Crystal; System; Functional; Remark; Result
bare Cu(111); "(diisopropylamino)silane adsorbed on a full inhibitor layer of aniline (bound by aniline → C6H6N* + ½ H2; 5.4 per nm²), less one molecule per cell,, 1.48 nm² cell"; transition-state theory on optB88-vdW//r2SCAN+rVV10; "not checked against measurements; with estimated vibrations"; log10 of the rate constant of molecular desorption in s⁻¹ (150 °C) 12.2
dimerized Si(100)-(2×1) surface saturated with one H atom per dimer atom; PH3 adsorbed, slab cell with a surface area of 1.18 nm²; transition-state theory on HSE06-D3(BJ)//r2SCAN+rVV10; not checked against measurements; "log10 of the rate constant of molecular desorption in s⁻¹ (150 °C) 12.0; log10 of the rate constant of molecular desorption in s⁻¹ (250 °C) 12.4; log10 of the rate constant of molecular desorption in s⁻¹ (350 °C) 12.7; log10 of the rate constant of molecular desorption in s⁻¹ (450 °C) 12.9"